Calculations on the (La_{Al}–Ga_{Al}) defect complex in sapphire (aluminium oxide) (charge -1, spin 1/2, about C1 symmetry, nucleus: Al with 6 O at 1.84 to 1.98 Å, 3.67 Å from the atom with the most spin) with r2SCAN on HSE06 geometries (remark: this charge is never the stable one; the sign means little, as η is near 1) yield an e²qQ/h of ²⁷Al of -2.67 MHz. With PBEsol on HSE06 geometries, we obtain for a vanadium-on-Al substitution in wurtzite aluminum nitride (P6₃mc, hexagonal) (charge +1, spin 1/2, about Cs symmetry, nucleus: Al with 4 N at 1.88 to 1.92 Å, 3.12 Å from the atom with the most spin) (remark: not a gapped ground state in this method; sensitive to the k-mesh) an e²qQ/h of ²⁷Al of 3.83 MHz and a N↑ − N↓ in the atom's Voronoi cell of 0.004 electrons.